DFT results

Within PET-OMat-S (machine-learned potential), Ti2Ru4RhAl3 in P4mm, #99 is found to have a modulus of rigidity (Hill average) of 99.56 GPa, a VRH Young's modulus of 255.6 GPa, a stiffness matrix element C11 of 339.0 GPa, a stiffness matrix element C12 of 128.3 GPa, a stiffness matrix element C13 of 121.0 GPa and a stiffness matrix element C33 of 352.4 GPa.
Within DSH, Na2MgZrS4 in P2/m, #10 (in the Na2MgZrSe4 lattice) is found to have a calculated lowest direct band-gap energy E_dir of 2.972 eV.
RuAg in Pm-3m was studied in r2SCAN meta-GGA, where its mass density equals 11.36 g/cc, its average nearest-neighbor distance equals 2.707 Å, its cell parameter a equals 3.126 Å and its Ag-site bond length averaged over the 8 nearest neighbours equals 2.707 Å.
Ca3FeNb2O9 in P-3m1 was studied in HSE06 hybrid DFT, where its magnetic moment equals 0.27 μB/atom.
Within optPBE-vdW, Mg4Al in Immm, #71 is found to have a density of states within about 0.2 eV of the Fermi energy of 0.409 states/eV per atom.
RhSi2 in Fm-3m, #225 was studied in GGA-PBEsol, where its Debye temperature from elastic constants equals 251.8 K.
Within r2SCAN meta-GGA, Hf3TaN4 in P4/mmm (on the lattice of Hf3ZrN4) is found to have a density of states within about 0.2 eV of the Fermi energy of 0.300 states/eV per atom.
Ba4AuZn in P4/mmm was studied in PET-OMat-S (machine-learned potential), where its E_f equals -0.32 eV per atom.